Relaxed structures from a DFT study of W substituting for Ti at the coincidence interface of C54 TiSi2(001) with Ta-terminated WC-type TaN(0001)

They can include metastable forms and reference structures, such as a clean host or a free molecule. Learned potentials proposed many of the starting structures, and made any amorphous part.

A slab (N57Si84Ta76Ti41W), relaxed in r2SCAN with the first 59 atoms held:
259
Lattice="11.873 4.1324 0 2.3153 12.3972 0 0 0 34.83" pbc="T T F"
N 11.844 4.145 13.745
N 8.96 4.377 13.738
N 6.085 4.59 13.733
N 10.556 6.762 13.746
N 7.686 6.989 13.722
N 4.837 7.207 13.717
N 1.982 7.398 13.747
N 12.201 9.172 13.735
N 6.466 9.595 13.705
N 3.54 9.807 13.711
N 9.671 14.342 13.713
N 4.454 2.196 13.775
N 1.575 2.393 13.783
N 3.201 4.788 13.755
N 9.325 9.377 13.777
N 10.945 11.767 13.788
N 8.063 11.978 13.762
N 5.159 12.203 13.761
N 12.563 14.166 13.763
Ta 7.452 3.585 15.12
Ta 4.952 8.907 15.101
Ta 4.6 3.892 15.247
Ta 1.677 4.059 15.21
Ta 11.893 5.793 15.221
Ta 8.993 6.063 15.205
Ta 6.201 6.26 15.228
Ta 3.402 6.442 15.21
Ta 10.73 8.451 15.205
Ta 7.803 8.623 15.22
Ta 2.095 9.028 15.248
Ta 12.369 10.837 15.216
Ta 6.556 11.261 15.179
Ta 3.634 11.432 15.209
Ta 11.091 13.462 15.218
Ta 8.157 13.649 15.183
Ta 2.965 1.464 15.34
Ta 9.436 11.041 15.331
Ta 12.641 15.888 15.252
Si 10.111 5.504 17.448
Si 2.297 7.098 17.423
Si 11.968 9.564 17.449
Si 7.32 9.838 17.435
Si 5.025 10.939 17.399
Si 9.688 13.972 17.405
Si 5.088 2.686 17.46
Si 5.08 5.472 17.479
Si 7.348 7.04 17.46
Si 12.4 7.008 17.458
Ti 7.539 4.386 17.619
Ti 4.884 8.118 17.614
Si 2.646 9.87 17.597
Si 12.076 15.005 17.581
Ti 2.792 4.176 17.679
Ti 9.619 8.371 17.657
Ti 11.904 12.332 17.666
Ti 2.766 12.532 17.655
Ti 7.364 12.45 17.655
Si 2.771 1.491 17.88
Si 9.625 11.016 17.877
Ta 2.973 1.469 6.51
Ta 7.47 3.642 6.503
Ta 4.588 3.86 6.507
Ta 1.707 4.078 6.51
Ta 11.966 5.819 6.509
Ta 9.086 6.036 6.504
Ta 6.204 6.253 6.501
Ta 3.323 6.47 6.504
Ta 10.701 8.429 6.508
Ta 7.821 8.647 6.503
Ta 4.939 8.864 6.5
Ta 2.058 9.081 6.504
Ta 12.316 10.82 6.508
Ta 9.436 11.039 6.509
Ta 6.555 11.258 6.506
Ta 3.674 11.475 6.505
Ta 11.05 13.43 6.507
Ta 8.169 13.648 6.508
Ta 12.666 15.823 6.506
N 4.471 2.192 7.983
N 1.591 2.411 7.985
N 11.849 4.152 7.981
N 8.969 4.368 7.977
N 6.086 4.585 7.976
N 3.206 4.802 7.981
N 10.585 6.762 7.981
N 7.704 6.979 7.975
N 4.822 7.195 7.974
N 1.941 7.413 7.979
N 12.2 9.153 7.983
N 9.32 9.373 7.981
N 6.439 9.59 7.975
N 3.556 9.807 7.976
N 10.934 11.763 7.983
N 8.055 11.981 7.982
N 5.172 12.2 7.981
N 12.549 14.155 7.979
N 9.668 14.371 7.98
Ta 2.971 1.469 9.411
Ta 7.468 3.642 9.397
Ta 4.586 3.858 9.404
Ta 1.706 4.077 9.408
Ta 11.964 5.819 9.407
Ta 9.084 6.036 9.399
Ta 6.204 6.253 9.395
Ta 3.322 6.469 9.399
Ta 10.7 8.429 9.405
Ta 7.821 8.647 9.398
Ta 4.939 8.864 9.392
Ta 2.058 9.08 9.4
Ta 12.316 10.82 9.406
Ta 9.436 11.039 9.409
Ta 6.554 11.258 9.401
Ta 3.672 11.475 9.401
Ta 11.05 13.429 9.404
Ta 8.168 13.647 9.404
Ta 12.665 15.823 9.402
N 4.823 7.195 10.845
N 6.442 9.592 10.847
N 3.555 9.808 10.849
N 4.466 2.191 10.867
N 1.59 2.409 10.869
N 11.846 4.152 10.86
N 8.968 4.368 10.852
N 6.084 4.584 10.852
N 3.205 4.799 10.859
N 10.582 6.762 10.859
N 7.703 6.98 10.851
N 1.944 7.412 10.858
N 12.2 9.154 10.862
N 9.322 9.376 10.861
N 10.935 11.761 10.864
N 8.057 11.98 10.861
N 5.171 12.204 10.863
N 12.551 14.155 10.859
N 9.668 14.368 10.854
Ta 2.965 1.468 12.334
Ta 7.467 3.639 12.291
Ta 4.583 3.855 12.313
Ta 1.704 4.075 12.317
Ta 11.957 5.819 12.316
Ta 9.082 6.037 12.303
Ta 6.2 6.252 12.294
Ta 3.327 6.464 12.304
Ta 10.699 8.433 12.312
Ta 7.825 8.654 12.299
Ta 4.942 8.866 12.281
Ta 2.059 9.081 12.308
Ta 12.321 10.821 12.314
Ta 9.443 11.039 12.332
Ta 6.557 11.261 12.303
Ta 3.67 11.477 12.304
Ta 11.054 13.424 12.311
Ta 8.168 13.643 12.307
Ta 12.662 15.821 12.311
Ti 3.794 6.252 19.624
Ti 8.614 6.259 19.615
Si 8.684 3.512 19.701
Si 10.972 4.844 19.715
Si 1.405 4.878 19.695
Si 6.184 4.853 19.688
Si 11.002 7.627 19.68
Si 6.233 7.659 19.696
Si 3.724 8.989 19.706
Ti 6.155 10.376 19.698
Si 13.293 11.8 19.722
Ti 8.564 14.523 19.713
Ti 1.463 2.148 19.804
Si 3.919 3.483 19.781
Si 8.484 9.023 19.774
Ti 10.942 10.353 19.8
Si 3.852 11.775 19.786
Si 8.53 11.789 19.83
Si 6.194 13.109 19.831
Si 10.862 13.119 19.801
Ti 13.297 14.518 19.775
Si 8.546 4.881 21.824
Ti 6.197 6.253 21.846
Si 3.847 7.63 21.84
Si 8.614 7.629 21.842
Si 1.461 0.718 21.888
Ti 3.854 2.132 21.913
Si 6.269 3.536 21.86
Si 1.509 3.553 21.901
Si 3.787 4.884 21.851
Ti 1.437 6.252 21.865
Ti 10.964 6.252 21.859
Si 6.127 8.97 21.855
Si 10.901 8.953 21.902
Ti 3.802 10.364 21.877
Ti 8.554 10.367 21.917
Si 6.205 11.743 21.895
Si 10.947 11.773 21.895
Si 8.519 13.15 21.904
Si 13.271 13.117 21.875
Ti 10.915 14.545 21.873
Si 13.313 15.919 21.87
Si 0.344 1.488 23.973
Si 2.615 2.811 24.038
Si 7.365 2.802 24.003
Ti 5.02 4.196 23.992
Ti 9.784 4.196 23.984
Si 2.671 5.573 24.019
Si 7.437 5.579 23.973
Si 4.963 6.937 23.987
Si 9.735 6.929 24.014
Ti 2.615 8.311 23.998
Ti 7.379 8.315 23.987
Ti 12.14 8.31 24.029
Si 5.022 9.702 24.02
Si 9.793 9.686 24.043
Si 2.552 11.036 23.967
Si 12.09 11.046 23.984
Si 7.329 11.056 24
Ti 9.739 12.448 24.019
Ti 4.981 12.455 24.007
Si 7.391 13.845 24.001
Si 12.137 13.842 23.97
Si 5.075 2.788 26.123
Si 9.85 5.545 26.136
Si 5.039 5.587 26.124
Si 2.548 6.946 26.149
Si 7.369 6.931 26.119
Si 12.188 6.905 26.136
Si 2.602 9.729 26.116
Si 7.333 9.72 26.122
Si 12.117 9.725 26.133
Ti 7.352 12.448 26.117
Ti 12.101 12.446 26.104
W 2.617 12.457 26.061
Si 12.083 15.19 26.116
Si 2.734 1.422 26.158
Ti 2.662 4.193 26.24
Ti 7.424 4.204 26.163
Ti 4.965 8.312 26.197
Ti 9.758 8.302 26.23
Si 4.917 11.079 26.152
Si 9.666 11.068 26.168
Si 9.794 13.829 26.159
Si 8.767 3.591 28.241
Ti 3.787 6.289 28.221
Ti 8.674 6.287 28.208
Si 3.619 9.093 28.244
Ti 1.577 2.116 28.254
Si 4.074 3.372 28.271
Si 11.079 4.792 28.313
Si 1.246 4.979 28.271
Si 6.077 4.967 28.276
Si 11.169 7.461 28.279
Si 6.376 7.563 28.274
Si 8.341 9.143 28.264
Ti 10.832 10.302 28.264
Ti 6.071 10.395 28.262
Si 3.669 11.807 28.301
Si 13.243 11.802 28.322
Si 8.483 11.851 28.343
Si 10.95 12.969 28.316
Si 6.282 13.099 28.341
Ti 13.23 14.499 28.278
Ti 8.664 14.553 28.271

A slab (N57Si84Ta76Ti41W), relaxed in r2SCAN with the first 59 atoms held:
259
Lattice="11.873 4.1324 0 2.3153 12.3972 0 0 0 34.83" pbc="T T F"
N 11.844 4.145 13.745
N 8.96 4.377 13.738
N 6.085 4.59 13.733
N 10.556 6.762 13.746
N 7.686 6.989 13.722
N 4.837 7.207 13.717
N 1.982 7.398 13.747
N 12.201 9.172 13.735
N 6.466 9.595 13.705
N 3.54 9.807 13.711
N 9.671 14.342 13.713
N 4.454 2.196 13.775
N 1.575 2.393 13.783
N 3.201 4.788 13.755
N 9.325 9.377 13.777
N 10.945 11.767 13.788
N 8.063 11.978 13.762
N 5.159 12.203 13.761
N 12.563 14.166 13.763
Ta 7.452 3.585 15.12
Ta 4.952 8.907 15.101
Ta 4.6 3.892 15.247
Ta 1.677 4.059 15.21
Ta 11.893 5.793 15.221
Ta 8.993 6.063 15.205
Ta 6.201 6.26 15.228
Ta 3.402 6.442 15.21
Ta 10.73 8.451 15.205
Ta 7.803 8.623 15.22
Ta 2.095 9.028 15.248
Ta 12.369 10.837 15.216
Ta 6.556 11.261 15.179
Ta 3.634 11.432 15.209
Ta 11.091 13.462 15.218
Ta 8.157 13.649 15.183
Ta 2.965 1.464 15.34
Ta 9.436 11.041 15.331
Ta 12.641 15.888 15.252
Si 10.111 5.504 17.448
Si 2.297 7.098 17.423
Si 11.968 9.564 17.449
Si 7.32 9.838 17.435
Si 5.025 10.939 17.399
Si 9.688 13.972 17.405
Si 5.088 2.686 17.46
Si 5.08 5.472 17.479
Si 7.348 7.04 17.46
Si 12.4 7.008 17.458
Ti 7.539 4.386 17.619
Ti 4.884 8.118 17.614
Si 2.646 9.87 17.597
Si 12.076 15.005 17.581
Ti 2.792 4.176 17.679
Ti 9.619 8.371 17.657
Ti 11.904 12.332 17.666
Ti 2.766 12.532 17.655
Ti 7.364 12.45 17.655
Si 2.771 1.491 17.88
Si 9.625 11.016 17.877
Ta 2.973 1.469 6.51
Ta 7.47 3.642 6.503
Ta 4.588 3.86 6.507
Ta 1.707 4.078 6.51
Ta 11.966 5.819 6.509
Ta 9.086 6.036 6.504
Ta 6.204 6.253 6.501
Ta 3.323 6.47 6.504
Ta 10.701 8.429 6.508
Ta 7.821 8.647 6.503
Ta 4.939 8.864 6.5
Ta 2.058 9.081 6.504
Ta 12.316 10.82 6.508
Ta 9.436 11.039 6.509
Ta 6.555 11.258 6.506
Ta 3.674 11.475 6.505
Ta 11.05 13.43 6.507
Ta 8.169 13.648 6.508
Ta 12.666 15.823 6.506
N 4.471 2.192 7.983
N 1.591 2.411 7.985
N 11.849 4.152 7.981
N 8.969 4.368 7.977
N 6.086 4.585 7.976
N 3.206 4.802 7.981
N 10.585 6.762 7.981
N 7.704 6.979 7.975
N 4.822 7.195 7.974
N 1.941 7.413 7.979
N 12.2 9.153 7.983
N 9.32 9.373 7.981
N 6.439 9.59 7.975
N 3.556 9.807 7.976
N 10.934 11.763 7.983
N 8.055 11.981 7.982
N 5.172 12.2 7.981
N 12.549 14.155 7.979
N 9.668 14.371 7.98
Ta 2.971 1.469 9.411
Ta 7.468 3.642 9.397
Ta 4.586 3.858 9.404
Ta 1.707 4.077 9.408
Ta 11.964 5.819 9.407
Ta 9.084 6.036 9.399
Ta 6.204 6.253 9.395
Ta 3.322 6.469 9.399
Ta 10.7 8.429 9.405
Ta 7.821 8.647 9.398
Ta 4.939 8.864 9.392
Ta 2.058 9.08 9.4
Ta 12.316 10.82 9.406
Ta 9.436 11.039 9.409
Ta 6.554 11.258 9.401
Ta 3.672 11.475 9.401
Ta 11.05 13.429 9.404
Ta 8.168 13.647 9.404
Ta 12.665 15.823 9.402
N 4.823 7.195 10.845
N 6.442 9.592 10.847
N 3.555 9.808 10.849
N 4.466 2.191 10.867
N 1.59 2.409 10.869
N 11.846 4.152 10.86
N 8.968 4.368 10.852
N 6.084 4.584 10.852
N 3.205 4.799 10.859
N 10.582 6.762 10.859
N 7.703 6.98 10.851
N 1.944 7.412 10.858
N 12.2 9.154 10.862
N 9.322 9.376 10.861
N 10.935 11.761 10.864
N 8.057 11.98 10.861
N 5.171 12.204 10.863
N 12.551 14.155 10.859
N 9.668 14.368 10.854
Ta 2.965 1.468 12.334
Ta 7.467 3.639 12.291
Ta 4.583 3.855 12.313
Ta 1.704 4.075 12.317
Ta 11.957 5.819 12.316
Ta 9.082 6.037 12.303
Ta 6.2 6.252 12.294
Ta 3.327 6.464 12.304
Ta 10.699 8.433 12.312
Ta 7.825 8.654 12.299
Ta 4.942 8.866 12.281
Ta 2.059 9.081 12.308
Ta 12.321 10.821 12.314
Ta 9.443 11.039 12.332
Ta 6.557 11.261 12.303
Ta 3.67 11.477 12.304
Ta 11.054 13.424 12.311
Ta 8.168 13.643 12.307
Ta 12.662 15.821 12.311
Ti 3.794 6.247 19.621
Ti 8.615 6.261 19.617
Si 8.683 3.514 19.701
Si 10.975 4.845 19.717
Si 1.403 4.875 19.7
Si 6.184 4.85 19.687
Si 11.003 7.629 19.682
Si 6.231 7.657 19.694
Si 3.725 8.987 19.702
Ti 6.153 10.378 19.7
Si 13.291 11.796 19.721
Ti 8.564 14.522 19.712
Ti 1.463 2.148 19.806
Si 3.917 3.48 19.783
Si 8.487 9.026 19.776
Ti 10.941 10.354 19.803
Si 3.853 11.781 19.791
Si 8.53 11.792 19.831
Si 6.193 13.107 19.834
Si 10.862 13.12 19.803
Ti 13.298 14.518 19.768
Si 8.542 4.884 21.82
Ti 6.198 6.25 21.84
Si 3.857 7.62 21.824
Si 8.615 7.632 21.847
Si 1.454 0.723 21.897
Ti 3.844 2.13 21.92
Si 1.505 3.548 21.913
Si 6.263 3.533 21.861
Si 3.784 4.878 21.851
Ti 1.436 6.252 21.871
Ti 10.965 6.254 21.864
Si 6.134 8.97 21.855
Si 10.896 8.955 21.91
Ti 3.801 10.358 21.874
Ti 8.556 10.371 21.919
Si 6.198 11.741 21.903
Si 10.945 11.776 21.899
Si 13.275 13.127 21.864
Si 8.516 13.154 21.907
Ti 10.914 14.546 21.877
Si 13.315 15.908 21.865
Si 0.316 1.453 23.991
Si 7.362 2.806 24.01
Ti 5.017 4.192 23.995
Ti 9.774 4.21 23.958
Si 2.674 5.572 24.022
Si 7.426 5.57 23.98
Si 4.971 6.933 23.98
Si 9.724 6.93 24.018
Ti 2.625 8.293 23.959
Ti 7.381 8.311 23.992
Ti 12.135 8.317 24.041
Si 5.034 9.697 24.009
Si 2.575 11.076 23.963
Si 7.335 11.055 24.008
Si 12.084 11.052 23.994
Ti 9.728 12.445 24.02
Ti 4.987 12.454 24.017
Si 7.38 13.844 24.009
Si 12.138 13.824 23.963
Si 2.606 2.8 24.056
Si 9.793 9.702 24.054
Si 2.703 9.698 26.03
Si 12.01 15.204 26.031
Si 5.037 2.785 26.134
Si 9.835 5.547 26.137
Si 5.016 5.587 26.118
Si 7.383 6.916 26.118
Si 2.567 6.957 26.138
Si 7.36 9.718 26.133
Ti 2.604 12.439 26.117
Ti 7.357 12.449 26.121
Ti 12.111 12.462 26.118
Si 2.725 1.421 26.189
Ti 2.638 4.198 26.238
Ti 7.395 4.201 26.177
Si 12.163 6.898 26.154
Ti 5.004 8.303 26.177
Ti 9.761 8.305 26.236
Si 12.106 9.736 26.153
Si 4.94 11.071 26.165
Si 9.672 11.081 26.189
Si 9.773 13.829 26.167
W 13.292 14.514 27.956
Ti 8.623 6.184 28.24
Ti 3.778 6.318 28.241
Ti 1.497 2.039 28.294
Si 4.009 3.38 28.267
Si 8.755 3.426 28.295
Si 1.246 4.99 28.285
Si 6.024 4.967 28.259
Si 6.376 7.535 28.26
Si 11.156 7.527 28.285
Si 1.472 7.809 28.348
Si 3.643 9.078 28.294
Si 8.391 9.122 28.267
Ti 6.087 10.35 28.286
Ti 10.898 10.461 28.294
Si 3.662 11.676 28.35
Si 8.443 11.818 28.348
Si 6.27 13.081 28.349
Si 11.048 13.222 28.348
Ti 8.626 14.547 28.286
Si 10.929 4.689 28.35

A slab (N57Si84Ta76Ti41W), relaxed in r2SCAN with the first 59 atoms held:
259
Lattice="11.873 4.1324 0 2.3153 12.3972 0 0 0 34.83" pbc="T T F"
N 11.844 4.145 13.745
N 8.96 4.377 13.738
N 6.085 4.59 13.733
N 10.556 6.762 13.746
N 7.686 6.989 13.722
N 4.837 7.207 13.717
N 1.982 7.398 13.747
N 12.201 9.172 13.735
N 6.466 9.595 13.705
N 3.54 9.807 13.711
N 9.671 14.342 13.713
N 4.454 2.196 13.775
N 1.575 2.393 13.783
N 3.201 4.788 13.755
N 9.325 9.377 13.777
N 10.945 11.767 13.788
N 8.063 11.978 13.762
N 5.159 12.203 13.761
N 12.563 14.166 13.763
Ta 7.452 3.585 15.12
Ta 4.952 8.907 15.101
Ta 4.6 3.892 15.247
Ta 1.677 4.059 15.21
Ta 11.893 5.793 15.221
Ta 8.993 6.063 15.205
Ta 6.201 6.26 15.228
Ta 3.402 6.442 15.21
Ta 10.73 8.451 15.205
Ta 7.803 8.623 15.22
Ta 2.095 9.028 15.248
Ta 12.369 10.837 15.216
Ta 6.556 11.261 15.179
Ta 3.634 11.432 15.209
Ta 11.091 13.462 15.218
Ta 8.157 13.649 15.183
Ta 2.965 1.464 15.34
Ta 9.436 11.041 15.331
Ta 12.641 15.888 15.252
Si 10.111 5.504 17.448
Si 2.297 7.098 17.423
Si 11.968 9.564 17.449
Si 7.32 9.838 17.435
Si 5.025 10.939 17.399
Si 9.688 13.972 17.405
Si 5.088 2.686 17.46
Si 5.08 5.472 17.479
Si 7.348 7.04 17.46
Si 12.4 7.008 17.458
Ti 7.539 4.386 17.619
Ti 4.884 8.118 17.614
Si 2.646 9.87 17.597
Si 12.076 15.005 17.581
Ti 2.792 4.176 17.679
Ti 9.619 8.371 17.657
Ti 11.904 12.332 17.666
Ti 2.766 12.532 17.655
Ti 7.364 12.45 17.655
Si 2.771 1.491 17.88
Si 9.625 11.016 17.877
Ta 2.973 1.469 6.51
Ta 7.47 3.642 6.503
Ta 4.588 3.86 6.507
Ta 1.707 4.078 6.51
Ta 11.966 5.819 6.509
Ta 9.086 6.036 6.504
Ta 6.204 6.253 6.501
Ta 3.323 6.47 6.504
Ta 10.701 8.429 6.508
Ta 7.821 8.647 6.503
Ta 4.939 8.864 6.5
Ta 2.058 9.081 6.504
Ta 12.316 10.82 6.508
Ta 9.436 11.039 6.509
Ta 6.555 11.258 6.506
Ta 3.674 11.475 6.506
Ta 11.05 13.43 6.507
Ta 8.169 13.648 6.508
Ta 12.666 15.823 6.506
N 4.471 2.192 7.983
N 1.591 2.411 7.985
N 11.849 4.152 7.981
N 8.969 4.368 7.977
N 6.086 4.585 7.976
N 3.206 4.802 7.981
N 10.585 6.762 7.981
N 7.704 6.979 7.975
N 4.822 7.195 7.974
N 1.941 7.413 7.979
N 12.2 9.153 7.983
N 9.32 9.373 7.981
N 6.439 9.59 7.975
N 3.556 9.807 7.976
N 10.934 11.763 7.983
N 8.055 11.981 7.982
N 5.172 12.2 7.981
N 12.549 14.155 7.979
N 9.668 14.371 7.98
Ta 2.971 1.469 9.411
Ta 7.468 3.642 9.397
Ta 4.586 3.858 9.404
Ta 1.707 4.077 9.408
Ta 11.964 5.819 9.407
Ta 9.084 6.036 9.399
Ta 6.204 6.253 9.395
Ta 3.322 6.469 9.399
Ta 10.7 8.429 9.405
Ta 7.821 8.647 9.398
Ta 4.939 8.864 9.392
Ta 2.058 9.08 9.4
Ta 12.316 10.82 9.406
Ta 9.436 11.039 9.409
Ta 6.554 11.258 9.401
Ta 3.672 11.475 9.401
Ta 11.05 13.429 9.404
Ta 8.168 13.647 9.404
Ta 12.665 15.823 9.402
N 4.823 7.195 10.845
N 6.442 9.592 10.847
N 3.555 9.808 10.849
N 4.466 2.191 10.867
N 1.59 2.409 10.869
N 11.846 4.152 10.86
N 8.968 4.368 10.852
N 6.084 4.584 10.852
N 3.205 4.799 10.859
N 10.582 6.762 10.859
N 7.703 6.98 10.851
N 1.944 7.412 10.858
N 12.2 9.154 10.862
N 9.322 9.376 10.861
N 10.935 11.761 10.864
N 8.057 11.98 10.861
N 5.171 12.204 10.863
N 12.551 14.155 10.859
N 9.668 14.368 10.854
Ta 2.965 1.468 12.334
Ta 7.467 3.639 12.291
Ta 4.583 3.855 12.313
Ta 1.704 4.075 12.317
Ta 11.957 5.819 12.316
Ta 9.082 6.037 12.303
Ta 6.2 6.252 12.294
Ta 3.327 6.464 12.304
Ta 10.699 8.433 12.312
Ta 7.825 8.654 12.299
Ta 4.942 8.866 12.281
Ta 2.059 9.081 12.308
Ta 12.321 10.821 12.314
Ta 9.443 11.039 12.332
Ta 6.557 11.261 12.303
Ta 3.67 11.477 12.304
Ta 11.054 13.424 12.311
Ta 8.168 13.643 12.307
Ta 12.662 15.821 12.311
Ti 3.793 6.251 19.611
Ti 8.614 6.256 19.618
Si 8.684 3.511 19.707
Si 6.185 4.847 19.683
Si 10.972 4.84 19.725
Si 1.404 4.875 19.694
Si 11 7.626 19.684
Si 6.23 7.658 19.689
Si 3.728 8.994 19.701
Ti 6.154 10.38 19.698
Si 13.294 11.805 19.722
Ti 8.564 14.517 19.711
Ti 1.461 2.144 19.805
Si 3.915 3.473 19.771
Si 8.489 9.026 19.775
Ti 10.944 10.356 19.804
Si 3.856 11.781 19.796
Si 8.532 11.791 19.832
Si 6.191 13.103 19.831
Si 10.863 13.121 19.809
Ti 13.299 14.521 19.778
Si 6.279 3.528 21.849
Si 3.793 4.884 21.82
Si 8.558 4.878 21.832
Ti 6.206 6.248 21.83
Si 3.842 7.62 21.811
Si 8.617 7.625 21.842
Si 6.134 8.972 21.845
Si 1.451 0.722 21.905
Ti 3.855 2.128 21.909
Si 1.5 3.545 21.899
Ti 1.423 6.256 21.862
Ti 10.974 6.252 21.871
Si 10.897 8.958 21.908
Ti 3.788 10.36 21.881
Ti 8.55 10.369 21.919
Si 6.197 11.744 21.903
Si 10.943 11.777 21.908
Si 8.518 13.149 21.912
Si 13.257 13.127 21.878
Ti 10.923 14.543 21.889
Si 13.322 15.913 21.893
Si 4.973 6.934 23.939
Si 0.31 1.434 24.021
Si 2.6 2.783 24.012
Si 7.373 2.819 24.008
Ti 5.014 4.177 23.954
Ti 9.775 4.193 23.999
Si 2.665 5.561 23.958
Si 7.439 5.579 23.978
Si 9.733 6.943 24.009
Ti 2.632 8.326 23.958
Ti 7.38 8.313 23.98
Ti 12.141 8.315 24.028
Si 5.036 9.7 23.979
Si 9.798 9.701 24.047
Si 2.566 11.06 24.014
Si 7.337 11.059 24.013
Si 12.08 11.059 24.019
Ti 4.989 12.449 24.027
Ti 9.726 12.448 24.03
Si 12.136 13.819 24.012
Si 7.392 13.859 24.017
Si 5.113 5.567 26.03
Si 2.523 6.946 26.033
Si 4.982 2.819 26.147
Ti 2.652 4.204 26.133
Si 9.812 5.582 26.132
Si 7.357 6.944 26.128
Ti 4.984 8.295 26.113
Si 2.659 9.69 26.14
Si 7.379 9.714 26.126
Si 4.955 11.025 26.143
Ti 7.364 12.455 26.131
Si 9.726 13.88 26.145
Si 12.098 15.172 26.122
Si 2.726 1.435 26.177
Ti 7.428 4.2 26.174
Si 12.162 6.904 26.16
Ti 9.773 8.312 26.233
Si 12.149 9.697 26.168
Si 9.675 11.065 26.187
Ti 2.611 12.439 26.191
Ti 12.074 12.447 26.195
W 3.82 6.268 27.954
Ti 8.522 6.203 28.236
Si 8.399 9.055 28.246
Ti 1.577 2.166 28.297
Ti 6.154 2.181 28.289
Si 8.747 3.377 28.255
Si 6.038 4.926 28.293
Si 10.827 4.929 28.274
Si 1.522 5.03 28.342
Si 6.135 7.485 28.303
Si 1.594 7.596 28.299
Si 11.172 7.562 28.294
Si 3.741 8.86 28.322
Ti 6.124 10.287 28.295
Ti 10.97 10.439 28.269
Si 3.969 11.811 28.274
Si 8.502 11.773 28.344
Si 10.717 13.206 28.281
Ti 13.334 14.472 28.259
Si 3.865 3.705 28.361
Si 6.233 12.979 28.361
